Simulation summary

Calculations on an unsupported (101) nanosheet comprising 6 cationic layers of t-ZrO2 (P42/nmc) (orientation referred to a 3.6 × 3.6 × 5.2 Å cell, 1×2 in-plane repeat, clean slab, 2 La replacing Zr and 1 O vacancy per 91 Å² lateral cell, dopants at the surface cation layer) with PBEsol on r2SCAN+rVV10 geometries (remark: the same calculation in r2SCAN+rVV10 missed its lab check; the doped film is only metastable with the dopants in the middle) yield a segregation energy relative to the film center (negative if favorable) of -1.530 eV per La. Calculations on the reaction 2 Co(iPr-amd)2(g) + SiH2I2(g) → Co2Si(s) + 2 HiPr-amd(g) + 2 CH3CH(CH3)NCCH2(g) + 2 CH3CN(g) + C2H4(g) + 2 H2(g) + 2 HI(g) (HiPr-amd: N,N'-diisopropylacetamidine, iPr-amd: N,N'-diisopropylacetamidinate) with ωB97M(2) with measured sublimation enthalpies and rev-vdW-DF2's formation energy of the solid (remark: the same calculation in ωB97M-V missed its lab check) yield a heat of reaction at 298 K (ΔH) of 5.00 eV. With r2SCAN+rVV10, we obtain for a shorted metal-ferroelectric-metal structure of Pca2_1 ZrO2(001) with Mo(110) as top and bottom electrodes (8 cation planes thick, bcc Mo strained to fit the film, abrupt single-domain model, polarization counted from cubic fluorite, with 1/2 O removed for each outermost cation at its top interface, polarized away from the top interface, planes counted from the interface that the polarization points away from) (remark: not checked against measurements) an average cation Bader charge in cation layer 7 of 2.67 e and an average cation Bader charge in cation layer 8 of 2.25 e. With r2SCAN meta-GGA, we obtain for a Ga atom (bonded to 5 O; 3.25 Å from the defect) at an O vacancy holding two H (charge +2; as one H on metal and a hydroxyl; the missing O was bonded to 3 Ga; nearest metals Ga at 1.8 Å, Ga at 2.0 Å, Ga at 2.2 Å, Ga at 3.1 Å and Zn at 3.6 Å) in amorphous gallium zinc oxide with an atomic Ga:Zn ratio of 5:1 (remark: not checked against measurements; a learned potential made the glass; without the cell's charged background, about 0.2 eV higher per unit of positive charge; with the core hole its sign may differ) an initial-state Ga 1s binding energy relative to the average for gallium in the defect-free film of 0.01 eV and an initial-state Ga 1s core-level binding energy shift relative to the same atom in the defect-free structure of 0.17 eV. With RPBE, we obtain for titanium aluminum carbide (Ti2AlC) in P63/mmc, #194 (MAX phase, uniaxial tension along [0001], all other stress components relaxed) (remark: the same calculation in r2SCAN missed its lab check) a tensile σ_ideal (first true-stress peak) of 23.9 GPa. Calculations on a surface Co atom (bonded to 9 Co, and to Hf of the adsorbate; 0.1 Å below the adsorbate-free surface's top heavy atom; one of 2 alike) beside intact adsorbed HfF4 on adsorbate-free Co(0001) (adsorption density 1.19 nm⁻²) with RPBE ΔSCF on r2SCAN+rVV10 geometries (remark: its lab check passed, but had no case like this; about the mean of a spin-split line) yield a Co 2p3/2 CLS relative to the substrate component of -0.13 eV. With ωB97M-V/C-PCM//B3LYP-D4, we obtain for the reaction in which H2O2 in water oxidizes the germanium–silicon bond of the SiGe model cluster GeH2(SiH3)-SiH3 (extra explicit H2O: 2, etchant: 1 mol/L, reaction type: multistep oxidation) (remark: this method missed its lab check) a complexation free energy at 25 °C (reactant complex minus separated reactants) of 34.8 kJ/mol, a Gibbs free energy of the intermediate (bond intact) relative to the separated reactants at 25 °C of 131.6 kJ/mol, a Gibbs energy of the second transition state relative to the separated reactants (Ge-O forms, Ge-Si breaks, O-O breaks and H transfer, 25 °C) of 147.9 kJ/mol and a ΔG of the product complex vs. separated reactants (25 °C) of -392.6 kJ/mol. With r2SCAN+rVV10, we obtain for the reaction O-H* + Al(acac)3 → O-Al(acac)2* + Hacac (first ligand exchange) on hydroxylated α-Al2O3(0001) surface bearing 15.3 bridging OH per nm² (cell area 1.37 nm²) (remark: crowded by its periodic images; other bonds change too) a saddle-point distance R(H···O) of the bond formed in the reaction of 1.18 Å, a saddle-point distance R(Al···O) of the bond formed in the reaction of 1.87 Å, a TS bond length of the scissile O-H bond of 1.28 Å, a transition-state Al-O bond length, shorter of the two bonds broken of 1.90 Å, a transition-state Al-O bond length, longer of the two bonds broken of 3.79 Å and a lower bound on the imaginary barrier frequency ω‡ of 547 1/cm.